DFT results

Formula & System & Theory & Remark & Result \\
\hline
gas-phase reaction ReO3(OiPr) → ReO3 + OiPr & - & r²SCAN-D4//PBE0-D3(BJ) & not checked against measurements & bond dissociation enthalpy (BDE) at 298 K 416.3 kJ mol⁻¹ \\
gas-phase reaction Mo(OiPr)4 → Mo(OiPr)3 + OiPr & - & PBE0-D3(BJ) & not checked against measurements; a ground state's spin is unsure & bond dissociation enthalpy (BDE) at 298 K 310.7 kJ mol⁻¹; reaction entropy change at 298 K, 1 bar 198 J/(mol K) \\
gas-phase reaction Pd(iPr-amd)2 → Pd(iPr-amd) + iPr-amd & iPr-amd: N,N'-diisopropylacetamidinato & ωB97M-V//PBE0-D3(BJ) & not checked against measurements & bond dissociation enthalpy (BDE) at 298 K 305.3 kJ mol⁻¹; Δ_rG (298 K, 1 bar) 233 kJ mol⁻¹; Δ_rG (500 K, 1 bar) 183 kJ mol⁻¹; Δ_rG (700 K, 1 bar) 133 kJ mol⁻¹ \\
the gas-phase reaction Pd(nacnac)2 → Pd(nacnac) + nacnac & nacnac: N,N'-dimethyl-2,4-pentanediiminato & r²SCAN-D4//PBE0-D3(BJ) & not checked against measurements & bond dissociation enthalpy (BDE) at 298 K 315.1 kJ mol⁻¹ \\
gas-phase reaction BMe2(nBu) → BMe2 + nBu & - & ωB97M(2)//PBE0-D3(BJ) & not checked against measurements & bond dissociation enthalpy (BDE) at 298 K 425.6 kJ mol⁻¹ \\
gas-phase reaction ZnMe(CF3) → ZnMe + CF3 & - & r²SCAN-D4//PBE0-D3(BJ) & the same calculation in ωB97M-V missed its lab check & bond dissociation enthalpy (BDE) at 298 K 288.9 kJ mol⁻¹ \\
gas-phase reaction GaMe3(NH3) → GaMe3 + NH3 & - & CCSD(T)//PBE0-D3(BJ) & - & bond dissociation enthalpy (BDE) at 298 K 67.6 kJ mol⁻¹ \\
gas-phase reaction TaF5(OH2) → TaF5 + H2O & - & PBE0-D3(BJ) & not checked against measurements & bond dissociation enthalpy (BDE) at 298 K 80.8 kJ mol⁻¹; reaction entropy change at 298 K, 1 bar 129 J/(mol K) \\
the gas-phase reaction AsH2 → AsH + H & - & r²SCAN-D4//PBE0-D3(BJ) & - & bond dissociation enthalpy (BDE) at 298 K 290.5 kJ mol⁻¹ \\
the gas-phase reaction Nb(iPr)Cl4 → NbCl4 + iPr & - & ωB97M-V//PBE0-D3(BJ) & not checked against measurements & bond dissociation enthalpy (BDE) at 298 K 131.4 kJ mol⁻¹; Δ_rG (298 K, 1 bar) 75 kJ mol⁻¹; Δ_rG (500 K, 1 bar) 36 kJ mol⁻¹; Δ_rG (700 K, 1 bar) -1 kJ mol⁻¹ \\
gas-phase reaction Co(hfac)3 → Co(hfac)2 + hfac & hfac: hexafluoroacetylacetonato & ωB97M(2)//PBE0-D3(BJ) & not checked against measurements; the functionals disagree widely & bond dissociation enthalpy (BDE) at 298 K 273.7 kJ mol⁻¹ \\
gas-phase reaction B(SMe)3 → B(SMe)2 + SMe & - & CCSD(T)//PBE0-D3(BJ) & not checked against measurements & bond dissociation enthalpy (BDE) at 298 K 410.3 kJ mol⁻¹ \\
gas-phase reaction Hf(MeCp)Me3 → Hf(MeCp)Me2 + Me & - & ωB97M-V//PBE0-D3(BJ) & not checked against measurements & bond dissociation enthalpy (BDE) at 298 K 332.5 kJ mol⁻¹; Δ_rG (298 K, 1 bar) 283 kJ mol⁻¹; Δ_rG (500 K, 1 bar) 250 kJ mol⁻¹; Δ_rG (700 K, 1 bar) 218 kJ mol⁻¹ \\
gas-phase reaction GeH3(NEtMe) → GeH2(NEtMe) + H & - & ωB97M(2)//PBE0-D3(BJ) & - & bond dissociation enthalpy (BDE) at 298 K 334.3 kJ mol⁻¹ \\
gas-phase reaction Re(CO)4 → Re(CO)3 + CO & - & CCSD(T)//PBE0-D3(BJ) & not checked against measurements; the program warned about an electronic state & bond dissociation enthalpy (BDE) at 298 K 183.2 kJ mol⁻¹ \\
gas-phase reaction Al(SiH3)Cl2 → Al(SiH3)Cl + Cl & - & r²SCAN-D4//PBE0-D3(BJ) & not checked against measurements & bond dissociation enthalpy (BDE) at 298 K 478.8 kJ mol⁻¹ \\
gas-phase reaction Cr(C6H6)(CO)3 → Cr(C6H6)(CO)2 + CO & - & PBE0-D3(BJ) & this method missed its lab check; a ground state's spin is unsure & bond dissociation enthalpy (BDE) at 298 K 197.0 kJ mol⁻¹; reaction entropy change at 298 K, 1 bar 178 J/(mol K) \\
gas-phase reaction Al(NHMe)3 → Al(NHMe)2 + NHMe & - & CCSD(T)//PBE0-D3(BJ) & not checked against measurements & bond dissociation enthalpy (BDE) at 298 K 411.7 kJ mol⁻¹ \\
gas-phase reaction YCl2(OSiMe3) → YCl2 + OSiMe3 & - & ωB97M(2)//PBE0-D3(BJ) & not checked against measurements & bond dissociation enthalpy (BDE) at 298 K 560.8 kJ mol⁻¹ \\
gas-phase reaction GeMe3(acac) → GeMe2(acac) + Me & acac: acetylacetonato & CCSD(T)//PBE0-D3(BJ) & - & bond dissociation enthalpy (BDE) at 298 K 236.9 kJ mol⁻¹ \\
gas-phase reaction SnF3Cl → SnF3 + Cl & - & r²SCAN-D4//PBE0-D3(BJ) & - & bond dissociation enthalpy (BDE) at 298 K 343.0 kJ mol⁻¹ \\
the gas-phase reaction Si(NHEt)(NMe2)3 → Si(NMe2)3 + NHEt & - & CCSD(T)//PBE0-D3(BJ) & not checked against measurements & bond dissociation enthalpy (BDE) at 298 K 441.0 kJ mol⁻¹ \\
gas-phase reaction ZrI4 → ZrI3 + I & - & PBE0-D3(BJ) & not checked against measurements & bond dissociation enthalpy (BDE) at 298 K 327.2 kJ mol⁻¹; reaction entropy change at 298 K, 1 bar 150 J/(mol K) \\
gas-phase reaction TiI3 → TiI2 + I & - & PBE0-D3(BJ) & - & bond dissociation enthalpy (BDE) at 298 K 279.2 kJ mol⁻¹; reaction entropy change at 298 K, 1 bar 130 J/(mol K) \\